Calculated properties

With LAK on r2SCAN geometries, we obtain for ZnTe (F-43m) with Br on 6.25% of the Te sites (1.1×10²¹ cm⁻³) (periodic array of neutral dopants, at the undoped r2SCAN+rVV10 lattice, no spin-orbit coupling) (remark: the same calculation in HSE06 missed its lab check; the sampled k-points may miss some valleys) an optical band gap widening (undoped host, same electron concentration, jellium background) of 0.624 eV, an electron optical effective mass (undoped host, same electron concentration, jellium background) of 0.290 m0 and an unscreened plasma energy Ep of the undoped host with an equal conduction-electron density on a uniform positive background of 2.30 eV.

Calculations on Zn-Hf co-doped wurtzite Al₀.₇₅Sc₀.₂₅N with 4.17% Zn and 4.17% Hf on the cation sites (fully relaxed, one Al₃₂Sc₁₂Hf₂Zn₂N₄₈ SQS, uniform switching through the layered hexagonal (P6_3/mmc) structure) with r2SCAN+rVV10 yield an average anion displacement relative to the cations of 1.074 Å and an effective anion charge averaged over the switching path of -3.01 e.

Calculations on a 4-atom Nb cluster on α-cristobalite SiO2(101) with 2.4 OSiMe3 and 2.4 OH per nm² (lowest form found, unreacted with the surface) with r2SCAN+rVV10 (remark: this method missed its lab check; may include a change of the surface itself; an atom lies within the surface; rests on an intact structure that is metastable against reacting with the surface) yield an energy per metal atom referenced to the bulk phase of the metal of 3.21 eV, a per-atom atomization energy of the supported cluster, to free atoms and the bare surface of 3.55 eV and a binding energy relative to separate adsorbed clusters of 2 and 2 atoms (positive if bound) of 4.09 eV.

Calculations on atomic O on the Co/Si-terminated CoSi2(110) surface (1.2 O atoms/nm², most stable site) with RPBE on rescaled rev-vdW-DF2 geometries (remark: the same calculation in rev-vdW-DF2 missed its lab check on pure metals) yield an O adsorption energy E_ads referenced to gas-phase H₂O minus H₂ (negative values are exothermic) of -0.96 eV.

Calculations on a Ga atom (bonded to 4 O at 1.84 to 1.88 Å) (the lower in coupling of 2 such) in amorphous In-Ga-Zn oxide (In:Ga:Zn = 1:1:4) (defect-free, quenched sample 6) with r2SCAN with semicore states (remark: such values missed their lab check; a learned potential made the glass) yield a quadrupole interaction constant C_Q of the ⁷¹Ga nucleus of 11.3 MHz.

With r²SCAN, we obtain for NiAl (Pm-3m) (in shear on (112) along [11-1], other stresses relaxed) (remark: not checked against measurements; approximate; only a few wavevectors were tested) an ideal strength (true stress, limited by phonon instability) of 10.0 GPa and a critical engineering shear strain γc for the first lattice instability of 13.8 %.

Calculations on a Ga atom (with a share of the trapped electrons; neighbours O at 1.86, 1.87 and 1.88 Å; nearest metal Zn at 2.58 Å; 1.71 Å from the defect) at an O vacancy with one H 2.9 Å away (charge -1; as H on metal; the missing O was bonded to 1 Ga and 3 Zn; the metals nearest to the vacant site are Zn at 1.7 Å, Ga at 1.7 Å, Zn at 1.7 Å, Zn at 2.6 Å and Zn at 2.9 Å) in amorphous In-Ga-Zn oxide (In:Ga:Zn = 1:3:6) with LAK ΔSCF on r2SCAN geometries (remark: not checked against measurements; a learned potential made the glass; metals trap two of the electrons, and in HSE06 such forms are almost never as stable as charge +1; without the cell's charged background, about 0.2 eV higher per unit of positive charge) yield a Ga 2p core-level shift (CLS) from the mean Ga binding energy in the pristine film of -0.70 eV.

Calculations on Al(N(CH3)2)(CH3O) adsorbed on Al-terminated D023-ZrAl3(110) with r2SCAN+rVV10//rev-vdW-DF2 (remark: the same calculation in rev-vdW-DF2 missed its lab check) yield a ΔE_form, energy zero set by solid Al and CH₄, NH₃, H₂O and H₂ gases of 0.34 eV.

With HSE06, we obtain for Ti_Si associated with H near the HfO₂/SiO₂/Si₀.₇₅Ge₀.₂₅(001) interface, Si₀.₇₅Ge₀.₂₅ strained to Si (d = 3.2 Å into Si₀.₇₅Ge₀.₂₅, measured from interface 1 (SiO₂ on the upper (001) face of Si₀.₇₅Ge₀.₂₅)) (remark: one site in one model; not checked against measurements) a binding energy of H (positive for bound) referenced to the H interstitial 6.6 Å deep in Si₀.₇₅Ge₀.₂₅, EF at midgap of Si₀.₇₅Ge₀.₂₅ of 1.46 eV and an energy gained by moving H from an interstitial site 6.6 Å into Si₀.₇₅Ge₀.₂₅ to the bound site, EF at the conduction-band edge of Si₀.₇₅Ge₀.₂₅ of 1.11 eV.

With DD-PBE0 on HSE06 geometries, we obtain for rhodium replacing silicon (RhSi) in β-Si₃N₄ (charge 0, spin 1/2, about Cs symmetry, nucleus: N with 2 Si at 1.71 to 1.72 Å and 1 Rh at 1.84 Å, 1.84 Å from the atom with the most spin) a ¹⁴N isotropic hyperfine coupling constant of 16.0 MHz, an axial part b of the ¹⁴N hyperfine interaction (A∥ = a_iso + 2b) of 6.58 MHz, a ¹⁴N nuclear quadrupole coupling constant of 0.77 MHz and a site spin magnetisation (Voronoi-cell integration) of 0.090 electrons.

With RPBE, we obtain for a Si dangling bond (backed by two Si and one O) near the interface of Al2O3 on Si(001) (0.6 Å into the Si from interface 2, the lower (001) face of Si against Al2O3, total charge 0, reaction: Si-F + H2O → Si-OH + HF) (remark: one path at one site in one model; an end point may not be fully relaxed; the path dips below its end; not checked against measurements) an activation energy for the reverse reaction, Ea,r of 0.47 eV and an energy change of the reaction (products minus reactants) of 1.36 eV.

With HSE06, we obtain for a Ga dangling bond (backed by three N) near the interface of SiO2 on the polar faces of GaN (0.7 Å into the GaN from interface 1, the Ga face, (0001), of GaN against SiO2, total charge 0, reaction: among the atoms of Ga-F + H2O, a step that breaks Ga-F, Ga-O and Ga-O and forms Ga-O, Ga-O and Ga-F) (remark: one path at one site in one model; not checked against measurements) an initial-state energy EIS referenced to the isolated neutral passivated dangling bond and H₂O(g) of 0.05 eV and a final-state energy EFS measured from the neutral passivated site and gas-phase H₂O at infinite separation of -1.42 eV.

With r²SCAN, we obtain for cubic SrTiO₃ (Pm-3m) containing 2.1×10²¹ cm⁻³ substitutional Hf on Ti sites (12.5% site fraction) (neutral dopants in a periodic supercell, undoped r2SCAN lattice parameters, without SOC) (remark: not checked against measurements; forms that distort the whole host were lower) a doped-to-undoped conduction band velocity ratio at the filling level for one electron per dopant, corrected for supercell band folding of 0.98, an unfolded conduction-band spectral weight at the Fermi level expected for one electron per dopant of 94 %, a Hf-projected weight of the conduction band at the EF expected for one electron per dopant of 3.5 % and a CB weight on replaced host atom (undoped, at EF for n = N_dopant) of 12 %.

Calculations on the reaction Ir(EtCp)(chd)* + O* → Ir(cyclo[C(CH2CH2)CHCHCHCH])(chd)* + OH* on Ir(100) (chd: 1,3-cyclohexadiene) with rev-vdW-DF2 (remark: this method missed its lab check; an adsorbed state has a lower form, perhaps behind a barrier) yield a reaction barrier referenced to the separately adsorbed reactants of 1.12 eV.

Calculations on the ligand transfer F* + SiHCl(CH3)2 → H* + SiFCl(CH3)2, which hands H to a top Al atom (originally bonded to 4 F and 2 O) on amorphous-phase AlOF (1.39 nm² surface cell) with transition-state theory on HSE06-D3(BJ)//r2SCAN+rVV10 (remark: r2SCAN+rVV10 missed its lab check on barriers; a lower path may exist; one site of one small amorphous model; the barrier may be largely the molecule's release from another site; the starting site has a lower form) yield a lg(r/s⁻¹) per free surface site at 150 °C, starting from the gas at a pressure of 1 Torr of -12.1, a lg(r/s⁻¹) per free surface site at 250 °C, starting from the gas at a pressure of 1 Torr of -9.8, a lg(r/s⁻¹) per free surface site at 350 °C, starting from the gas at a pressure of 1 Torr of -8.3, a base-10 logarithm of the forward rate constant in s⁻¹ at 150 °C, with the adsorbed state as the initial state of -10.2, a base-10 logarithm of the forward rate constant in s⁻¹ at 250 °C, with the adsorbed state as the initial state of -6.1 and a base-10 logarithm of the forward rate constant in s⁻¹ at 350 °C, with the adsorbed state as the initial state of -3.3.

With ωB97M-V//r2SCAN+rVV10, we obtain for the reaction Al* + 3 F* + CH4(g) → Al vacancy + AlF2(CH3)(g) + HF(g) at a top Al atom (originally bonded to 6 F) on 6-fold site of α-AlF₃(01-12) (1.92 nm² surface cell) (remark: r2SCAN+rVV10 missed its lab check on which materials etch) an overall ΔE per removed atom of 7.21 eV.

Calculations on an ordered monolayer of the phosphonic acid C4H11O3P (R-PO(OH)2 → RPO3H* + H*, R = butyl, H* on a surface anion) on adsorbate-free AlN(10-10) with BEEF-vdW on rev-vdW-DF2 geometries (remark: not checked against measurements; a small difference, which magnifies errors; at one density or more, protons moved, so the layer isn't quite the equation's product) yield a ΔE_rxn per additional molecule for a coverage change from 2.59 to 3.24 nm⁻² (exothermic if negative) of -6.6 eV.

With r²SCAN, we obtain for an O atom (bonded to 4 Ga; 2.85 Å from the defect) at an O vacancy holding one H (charge -1; as H on metal; the missing O was bonded to 1 In and 2 Ga; nearest metals Ga at 1.6 Å, In at 1.7 Å, Ga at 2.1 Å, Ga at 3.2 Å and Ga at 3.8 Å) in amorphous indium gallium oxide with an atomic In:Ga ratio of 1:2 (remark: such values missed their lab check; a learned potential made the glass; metals trap two of the electrons, and in HSE06 such forms are almost never as stable as charge +1) a C_Q(¹⁷O) of -2.69 MHz and an EFG asymmetry parameter η of 0.69.

With HSE06 on r2SCAN+rVV10 geometries, we obtain for rs-Zn₀.₆₇Mg₀.₃₃O with 4.17 cation% Sr (cell and ions relaxed to zero stress, single Zn₃₀Mg₁₆Sr₂O₄₈ SQS cell) (remark: this method missed its lab check) a calculated bandgap (counting any defect levels) of 3.5 eV.

Calculations on the ledge along [01-1] characteristic of vicinal planes tilted towards (111) from the (211) face of W (Im-3m) (obtained from the unreconstructed stepped (855) surface with single-layer steps and 11.8 Å terraces) with r2SCAN+rVV10 on rescaled PBEsol geometries (remark: run without spin, though a magnetic state lies lower; such dipoles came out smaller than the few measured ones) yield an electric dipole moment of one repeat length of step (positive for work function change ΔΦ < 0) of 0.169 D.

With RPBE//r2SCAN+rVV10, we obtain for the ligand transfer F* + Hacac → acac* + HF, which hands acac to a top Ga atom (originally bonded to 3 N and 3 F) on GaN(0001), with three F for every four top Ga atoms (1.40 nm² cell) (remark: not checked against measurements; other bonds change too; the polar slab has an unscreened field) an overall reaction energy, separated reactants to separated products of -0.52 eV, a ΔE from separated reactants to adsorbed products, prior to desorption of -1.15 eV and a reaction energy of the product desorption step of 0.63 eV.

Calculations on interstitial carbon near the 4H-SiC(0001)/Al₂O₃ interface (3.6 Å into the 4H-SiC from interface 2, the C face, (000-1), of 4H-SiC against Al2O3, bonded to 1 C + 3 Si at charge +2, bonded to 1 C + 3 Si at charge -2) with HSE06 (remark: one site in one model) yield a total spin moment in charge state -1 of 1 Bohr magnetons, a shortest bond distance from the C atom, to a neighboring C, charge state -1 of 1.431 Å, an IAO atomic charge of C for the defect in charge state -1 of -0.80 e and a largest atomic Hirshfeld spin population, on C, charge state -1 of 0.39 Bohr magnetons.

With DD-r2SCAN, we obtain for a tin–indium defect pair (SnSi–InSi) in Si (spin-polarized, total moment 1 μB at charge state 0 and 0 μB at charge state -1) (remark: the pair isn't bound at some charges) a (1-/0) CTL above the VBM of 0.37 eV and a (1-/0) CTL below the CBM of 0.77 eV.

With binary-encounter-Bethe (BEB) theory on G0W0 levels//ωB97X-D3(BJ), we obtain for gaseous Sc(SiH3)3 (name: tris(silyl)scandium) (remark: not checked against measurements) a maximum total electron ionization cross section σ_max of 19.5 Å² and an electron energy at the peak of the ionisation cross section of 56 eV.